Computed values

At the r2SCAN+rVV10 level, the short-circuited W(110)/Pca2_1-Hf<sub>0.5</sub>Zr<sub>0.5</sub>O<sub>2</sub>(001)/W(110) heterostructure (8 cation planes thick, ordered alloy, bcc W strained to fit the film, single domain, polarization counted from cubic fluorite, with Sn in place of all the outermost cations at its top interface, polarized toward the top interface, planes counted from the interface that the polarization points away from) (remark: not checked against measurements; an interface reacted) shows a layer-resolved density of states at E<sub>F</sub> for cation layer 1 of 0.10 per eV per cation, a layer-resolved density of states at E<sub>F</sub> for cation layer 2 of 0.0053 per eV per cation, a layer-resolved density of states at E<sub>F</sub> for cation layer 3 of 0.00026 per eV per cation, a layer-resolved density of states at E<sub>F</sub> for cation layer 4 of 2.5e-05 per eV per cation, a layer-resolved density of states at E<sub>F</sub> for cation layer 5 of 0.00013 per eV per cation and a layer-resolved density of states at E<sub>F</sub> for cation layer 6 of 0.0019 per eV per cation.
According to TASK, nitrogen interstitial near the heterointerface of an amorphous HfO<sub>2</sub> film on amorphous InGaZn<sub>4</sub>O<sub>7</sub> (0.6 Å into the amorphous HfO2 from interface 2, bonded to 3 O at charge +5, bonded to 1 Hf + 1 In + 1 O + 1 Zn at charge -1) (remark: one site in one model; includes a wider rearrangement of the stack; its depth differs with its charge; the same calculation in HSE06 missed its lab check) has a U_eff (q = +1) of 0.90 eV.
According to HSE06 ΔSCF on r2SCAN geometries, an O atom (of a hydroxyl; neighbours Ga at 2.06 Å (which has 6 O), Ga at 2.08 Å (4 O), In at 2.23 Å (6 O); H at 1.034 Å; 1.03 Å from the defect) at interstitial H (charge -1; as a hydroxyl; nearest metals In at 2.5 Å, In at 2.5 Å, Ga at 2.5 Å, Ga at 2.6 Å and In at 2.6 Å) in amorphous indium-gallium oxide (1:2 In:Ga) (remark: a learned potential made the glass; metals trap two of the electrons, and in HSE06 such forms are almost never as stable as charge +1; without the cell's charged background, about 0.2 eV higher per unit of positive charge) has a ΔE<sub>B</sub>(O 1s) with respect to the pristine-film O average of 0.25 eV.
According to rev-vdW-DF2, the reaction Ru(acac)2(CO)2* → Ru(CH3C(O)CHC(CH2)O)(acac)(CO)2* + H* on Ru(0001) precovered with 12.6 Si per nm² (1.59 nm² cell, acac: acetylacetonate) (remark: the layer has a lower arrangement that the search missed; the search may have missed a lower arrangement of the layer; DFT didn't follow the whole path) has a length of the breaking C-H bond in the transition state of 1.65 Å, an imaginary frequency of the transition state (magnitude, rigid slab) of 805 cm⁻¹, a Q<sub>ads</sub>^TS (Bader, net) of -3.22 e and a ΔZPE‡ (forward) of -0.16 eV.
According to B2GP-PLYP-D3(BJ)//ωB97X-D3(BJ), the gas-phase dissociative ionization e⁻ + V(NtBu)I3 → VI3 + NtBu⁺ (rearranged) + 2 e⁻ (remark: not checked against measurements; the double hybrid and the other functionals disagree; an electronic state is unsure) has a thermochemical threshold at 0 K of 11.81 eV.
At the DFT-r2SCAN level, Si-site Mo impurity at the basal 30° Shockley partial dislocation with C core in SiC (space group P6<sub>3</sub>mc) (4H polytype, Burgers vector 1/3⟨1-100⟩, line along ⟨11-20⟩, glide plane (0001), core structure: glide set, with its core atoms paired along the line, one defect per 12.3 Å of line) shows a d<sub>NN</sub>(Mo), bulk, q = 0 of 2.03 Å, a q_Löwdin(Mo), bulk, defect charge 0 of 0.96 e, a Hirshfeld-projected atomic moment of molybdenum in the bulk for defect charge 0 of 1.46 Bohr magnetons and a defect-induced volume change upon relaxation in the bulk, charge 0 of 7.7 Å3.
According to RPBE ΔSCF on r2SCAN+rVV10 geometries, a C atom (bonded to 3 H and N; one of 2 alike) of intact adsorbed SiH3(NMe2) on Mo(110), with half a layer of O in threefold hollows (2×1) (coverage 0.89 per nm²) (remark: not checked against measurements; at best metastable, as a reacted form is lower; the hole is probably overscreened in this small cell) has a core-level C 1s binding-energy shift (relative to C bonded to 3 H and N in gaseous SiH3(NMe2), after adding the adsorbate-free surface's work function) of -0.77 eV.
According to TASK, N on O's site near the interface of amorphous Al2O3 on amorphous InGaZn4O7 (0.3 Å into the amorphous Al2O3 from interface 1, at a site bonded to 1 Al + 1 Ga + 2 Zn) (remark: one site in one model; one charge is only metastable; the glass itself may hold the carrier; includes a wider rearrangement of the stack; not converged with the cell's size; an unsure charge correction; the same calculation in HSE06 missed its lab check) has a thermodynamic transition level ε(+5/+4) relative to the valence band maximum of amorphous InGaZn<sub>4</sub>O<sub>7</sub> of -0.04 eV.
At the r2SCAN+rVV10 level, CHF<sub>3</sub> adsorption on fluorinated bixbyite In<sub>2</sub>O<sub>3</sub>(111), bridging F coverage 3.4 nm⁻² (undissociated, 0.56 molecules/nm²) shows an E<sub>def</sub>(surface) of 0.03 eV, an adsorbate preparation energy of 0.03 eV, a ΔE<sub>int</sub> of the deformed adsorbate and slab of -0.65 eV, an E<sub>c</sub>^nl contribution to E<sub>ads</sub> of -0.22 eV, a zero-point vibrational energy difference upon adsorption of 0.02 eV and a harmonic wavenumber of the highest-frequency adsorbate mode of 3144 cm⁻¹.
At the optB88-vdW//rev-vdW-DF2 level, SiH<sub>3</sub>OCH<sub>3</sub>* → CH<sub>3</sub>O* + SiH<sub>3</sub>* on the Si-terminated HfSi(210) surface (b < c < a) (remark: not checked against measurements) shows a ΔE of reaction with adsorbates at infinite separation of -0.16 eV.
According to PBEsol on r2SCAN geometries, vacancy-assisted lanthanum migration in Mo<sub>2</sub>C (molybdenum carbide) (space group Pbcn) (Mo-site substitution plus Mo vacancy, a < c < b cell convention) (remark: not checked against measurements; activation energies built on it missed their lab check) has a migration energy along [20-1] of 4.92 eV, an upper-bound activation energy for migration in three dimensions of 5.07 eV and an energy of the highest solute–vacancy exchange transition state above the lowest-energy solute–vacancy pair of 3.97 eV.
At the r2SCAN on HSE06 geometries level, the C<sub>Si</sub>–K<sub>i</sub> center in α-quartz SiO<sub>2</sub> (charge 0, spin 1/2, about C1 symmetry, nucleus: O with 1 C at 1.37 Å, 1 Si at 1.64 Å and 1 K at 2.48 Å, 1.37 Å from the atom with the most spin) (remark: in a test radical the isotropic part was over 25% off the all-electron value) shows an isotropic part of the ¹⁷O hyperfine tensor of -20.2 MHz and an A<sub>dip</sub>(¹⁷O) (A∥ = A<sub>iso</sub> + 2A_dip) of -16.6 MHz.
According to r2SCAN-D4/SMD//B3LYP-D4, the aqueous reaction H14N6Si4 (SMILES N[Si]1(N)N[SiH2]N[SiH2]N[SiH2]N1) + H2O → Si(OH)(NH2)2(NHSiH2NHSiH2NHSiH2NH2) (undissociated species, c = 1 mol/L, pure H2O as implicit solvent only) (remark: checked against only a few measurements) has a ΔG of reaction (25 °C) of -25.4 kJ/mol.
According to rev-vdW-DF2, the reaction SiH<sub>2</sub>I<sub>2</sub>* → SiH<sub>2</sub>I* + I* on Ru/Si-terminated CsCl-type RuSi(110) precovered with 12.3 F per nm² (in-plane cell area 0.97 nm²) (remark: this method missed its lab check on clean surfaces' barriers; the layer has a lower arrangement that the search missed; the surface itself rearranges; counts from the reactant's rearranged layer; the top may be too high, as its layer is in a higher form than the reactant's; may include a further rebuilding of the surface; only an estimate, as no saddle converged; it binds differently on the clean surface; the clean surface's value is doubtful; further bonds break past the saddle) has a transition-state destabilization relative to the clean surface, both energies referenced to the gas (positive = less stable) of 2.62 eV.
According to transition-state theory on HSE06-D3(BJ)//r2SCAN+rVV10, the reaction B(C2H5)3(g) → B(C2H5)2* + C2H5* (dissociative adsorption; B(C2H5)2 goes to the N rest atom and C2H5 to the Al adatom) at an adatom and the nearest rest atom (bare Al and bare N) on 2×2 Al adatom structure of clean AlN(000-1) (A = 1.00 nm² per surface cell) (remark: r2SCAN+rVV10 missed its lab check on barriers) has a log10 k<sub>ads</sub>→TS (k in s⁻¹) at 1100 °C of 11.8, a log10 k<sub>ads</sub>→TS (k in s⁻¹) at 1350 °C of 12.0 and a log10 k<sub>ads</sub>→TS (k in s⁻¹) at 1600 °C of 12.2.
At the r2SCAN with HSE06 band edges level, Ni<sub>i</sub> in ceria (CeO<sub>2</sub>) (space group Fm-3m) (remark: a lower state may be missing; a charge may not be stable; less sure for a partly filled d or f shell; r2SCAN misplaces the host's 4f levels; the host's gap may be too narrow) shows a (+1/0) charge transition level above the VBM of 3.15 eV and a (+1/0) charge transition level below the CBM of 0.48 eV.
According to r2SCAN with semicore states, a Ga atom (bonded to 4 O at 1.79 to 1.90 Å) in amorphous In-Ga-Zn oxide (In:Ga:Zn = 1:2:1) (defect-free, quenched sample 8) (remark: such values missed their lab check; a learned potential made the glass) has a ⁷¹Ga quadrupole coupling C_Q (eQV_zz/h) of 12.0 MHz.
At the DFT-HSE06 level, Bi<sub>Y</sub> in cubic Y<sub>2</sub>O<sub>3</sub> (Y site surrounded by 6 O atoms averaging 2.28 Å away, m<sub>tot</sub>(q = -2) = 0 μB, m<sub>tot</sub>(q = -3) = 1 μB, q = -3 not in its ground-state configuration) (remark: one charge is never the lowest (negative U); one charge would lose its carrier to a band) shows a ΔQ (-2/-3) of 4.90 amu^½ Å and a maximum ionic displacement between the -2 and -3 charge states of 0.40 Å.
According to ωB97M-V/SMD//B3LYP-D4, the second intermediate in the aqueous cleavage of the Si-As bond of SiH2(OH)-AsH2 (a cluster model of arsenic-doped silicon) by HF with H3O⁺ (3 further explicit waters, etchant at 1 mol/L, its parts already together, associative path; at this point: adduct) has a bond order (Wiberg) of the Si–As linkage to the departing fragment of 0.77, a charge of the central Si in Knizia's intrinsic atomic orbital scheme of 1.13 e, an IAO charge on the leaving As of 0.45 e and a Wiberg bond index (WBI) for the new Si-F bond of 0.48.
According to r2SCAN with HSE06 band edges, Ca on Sr's site in cubic SrTiO3 (space group Pm-3m) (remark: the carriers may be the host's own; a charge may not be stable) has a highest stable charge state of 2 e.
According to r2SCAN on r2SCAN+rVV10 geometries, a surface O atom (bonded to 3 Mg, and to Ti of the adsorbate; 0.1 Å above the adsorbate-free surface's top heavy atom) beside the adsorbed product of the step O-H* + TiCl4 → O-TiCl3* + HCl on hydroxylated (111)-oriented MgO slab with 13.1 bridged OH groups per nm² (at a coverage of 1.09/nm²) (remark: the product may have lower forms) has a ground-state Bader charge of O of -1.25 e and a Bader charge on O in the core-hole state, including the charge of the hole of -0.79 e.
According to LAK on r2SCAN geometries, Ge-doped InAlP<sub>2</sub> (P-4m2, 6.25% of In sites substituted, 6.8×10²⁰ cm⁻³) (chemically ordered alloy, periodic neutral impurities, r2SCAN lattice of the undoped host, spin-orbit coupling neglected) (remark: not checked against measurements) has a calculated ε̄_s(maj) − E<sub>V</sub> of the in-gap Ge s level, majority spin of 1.84 eV, a calculated lower edge of the majority-spin Ge s in-gap level relative to the valence band maximum of 1.72 eV, a calculated majority-spin Ge s gap-level top, E − E<sub>VBM</sub> of 1.90 eV, a filling of the majority-spin Ge s level in the gap of 100 % and a Ge weight of the majority-spin Ge s gap level of 28 %.
According to r2SCAN on r2SCAN+rVV10 geometries, a C atom (in C3H6O; bonded to O and 2 C, and to O of the surface) of reacted acetone (turned into C3H7O2 (with OH from the slab, on Ti)) on hydroxyl-covered anatase TiO<sub>2</sub>(001) with a terminal OH density of 4.7 × 10¹⁴ cm⁻² (at a coverage of 0.78/nm²) (remark: the real surface's full reconstruction is left out; other products may be lower) has a ground-state Bader charge of C of 0.98 e, a Bader charge on C in the core-hole state, including the charge of the hole of -0.08 e and an adsorbate Bader electron gain in the core-hole state (overstates charge transfer) of 0.68.
According to RPBE//rev-vdW-DF2, Ti–ligand bond scission on N/Ti-terminated TiN(100) (Ti(cyclo[CCHCHCHCH])* → Ti* + cyclo[CCHCHCHCH]*) (remark: this method puts whole depositions too far uphill) has a ΔE of reaction with adsorbates at infinite separation of 2.86 eV.
At the DFT-r2SCAN level, the 9 non-hydroxyl O atoms (those within 4 Å of the defect) at interstitial H (charge -1; as a hydroxyl; nearest metals Zn at 2.4 Å, Zn at 2.5 Å, Zn at 2.6 Å, Zn at 2.7 Å and In at 2.8 Å) in amorphous In-Ga-Zn oxide (In:Ga:Zn = 1:1:2) (remark: not checked against measurements; a learned potential made the glass; it may ionize in a larger cell; metals trap two of the electrons, and in HSE06 such forms are almost never as stable as charge +1; without the cell's charged background, about 0.2 eV higher per unit of positive charge) shows a site-averaged initial-state O 1s CLBE shift relative to the same sites without the defect of -0.05 eV.
According to HSE06 on r2SCAN geometries, an O atom (neighbours In at 2.13 Å (which has 4 O), In at 2.21 Å (5 O), In at 2.38 Å (6 O), In at 2.40 Å (5 O); 2.5 Å from the defect) at an O vacancy (charge +2; the missing O was bonded to 4 In; nearest metals In at 2.3 Å, In at 2.5 Å, In at 2.5 Å, In at 3.1 Å and In at 3.6 Å) in amorphous In-Ga-Zn-O (In:Ga:Zn = 10:1:1) (remark: such values missed their lab check; a learned potential made the glass; the sign means little, as η is near 1) has a ¹⁷O QCC (C_Q) of -1.48 MHz and an electric field gradient asymmetry parameter of 0.96.
At the HSE06 on r2SCAN+rVV10 geometries level, Mg substituting for Ti at the 180° domain wall on (100) in tetragonal BaTiO<sub>3</sub> (a and b fixed to the SrTiO<sub>3</sub> lattice, q = -2, defect site (0.5, 0.5, 0.5) in the paraelectric reference cell, 65 Å² of wall per defect, wall kept planar as it moves) (remark: not checked against measurements; may not be converged with the cell's length) shows a domain-wall propagation barrier in the absence of the defect, at equal wall area of 0.435 eV.
According to RPBE//rev-vdW-DF2, the reaction SiH3CH3* → CH3* + SiH3* on Si-terminated CoSi2(111) precovered with 5.4 CH3 per nm² (in-plane cell area 1.12 nm²) (remark: the surface itself rearranges; it binds differently on the clean surface) has a transition-state destabilization relative to the clean surface, both energies referenced to the gas (positive = less stable) of 0.34 eV.
At the rev-vdW-DF2//r2SCAN+rVV10 level, the etch step (*N)2(*NH)Sn(NH2) + HCl(g) → (*N)2(*NH)SnCl + NH3(g) (HCl replacing NH2; Sn in place of the reacting Si atom) on β-Si<sub>3</sub>N<sub>4</sub>(0001) with a mixed termination of 6.0 NH<sub>2</sub> nm⁻² and 6.0 NH nm⁻² (simulation cell of 1.50 nm²) (remark: r2SCAN+rVV10 missed its lab check on barriers; a higher saddle may lie on the way; the saddle covers only a later part of the step; the saddle covers only part of the step) shows a transition-state energy relative to the adsorbed products of 0.17 eV.
According to optB86b-vdW on r2SCAN geometries, Be<sub>Nb</sub> in Nb<sub>2</sub>N (niobium nitride) (space group P-31m) (remark: not checked against measurements) has a heat of solution of beryllium (references: bulk Be and bulk Nb) of 2.38 eV.
At the PW6B95-D3(BJ)//ωB97X-D3(BJ) level, an intermediate of the gas-phase protolysis Ru(C2H5)Cp(CO)2 + H2O2 → Ru(OOH)Cp(CO)2 + C2H6 (singlet, in which the incoming O or N is bound to a CO's carbon) (remark: not checked against measurements) shows a relative enthalpy at 298 K (vs. separated reactants) of 19.5 kJ/mol.
At the r2SCAN+rVV10 level, the removal of one surface atom as Ag(g) on initially bare Ag(111), after adsorbing 1.2 F per nm² (0.86 nm² cell) (remark: not checked against measurements; an upper bound) shows a ΔE<sub>rem</sub> (minimum over sites found, any ligands supplied by the surface) of 3.80 eV.